DFT results

## monoclinic GeSiN2O (Cm), +1% (001) biaxial strain
HSE06+BSE results
binding energy of the lowest direct exciton: 0.512 eV
energy of the lowest bright exciton: 4.884 eV
refractive index at 589 nm with excitons: 1.999